Simulation summary

bare, unpassivated (101) surface of the anatase polymorph of TiO2, Cl atom (bonded to Ti of the surface) of reacted SiMe3Cl (split into C3H9Si (on O) and Cl (on Ti)), adsorbed at a surface density of 0.86 × 10¹⁴ per cm² by r2SCAN+rVV10 (remark: other products may be lower) => bond length Cl-Ti (to the surface) 2.26 Å, height above the adsorbate-free surface's top heavy atom 1.6 Å
Ir(111) with a quarter monolayer of O adsorbed at fcc hollows in a (2×2) pattern, Cl atom (bonded to Ti, and to Ir of the surface; one of 2 alike) of intact adsorbed TiCl4, adsorbed at a surface density of 0.98 × 10¹⁴ per cm² by r2SCAN+rVV10 => bond length Cl-Ti 2.46 Å, bond length Cl-Ir (to the surface) 2.40 Å, height above the adsorbate-free surface's top heavy atom 1.2 Å
0.25 ML O(hcp)/Ru(0001)-(2×2), Cl atom (bonded to Ti) of intact adsorbed TiCl4, adsorbed at a surface density of 0.99 × 10¹⁴ per cm² by r2SCAN+rVV10 (remark: partly dissociated, with a bond stretched by over 18%; at best metastable, as a reacted form is lower; a bond of the surface opens) => bond length Cl-Ti 2.22 Å, height above the adsorbate-free surface's top heavy atom 3.6 Å
clean (010)-oriented NiSi surface (Pnma convention, b shorter than a and c), Cl atom (bonded to Ti, and to Si of the surface; one of 2 alike) of intact adsorbed TiCl4, adsorbed at a surface density of 0.89 × 10¹⁴ per cm² by r2SCAN+rVV10 (remark: the thin slab distorts; the surface is metastable, as it has a lower form; may be in another magnetic state; at best metastable, as a reacted form is lower) => bond length Cl-Ti 2.54 Å, bond length Cl-Si (to the surface) 2.19 Å, height above the adsorbate-free surface's top heavy atom 2.1 Å
gaseous dichlorobis(cyclopentadienyl)titanium (TiCp2Cl2), Cl atom (bonded to Ti; one of 2 alike), isolated molecule by r2SCAN+rVV10 => bond length Cl-Ti 2.32 Å
bare TiN(100) surface, Cl atom (bonded to Ti of the surface) of reacted SiCl4 (split into Cl3Si (on Ti) and Cl (on Ti)), adsorbed at a surface density of 0.86 × 10¹⁴ per cm² by r2SCAN+rVV10 (remark: other products may be lower) => bond length Cl-Ti (to the surface) 2.33 Å, height above the adsorbate-free surface's top heavy atom 2.4 Å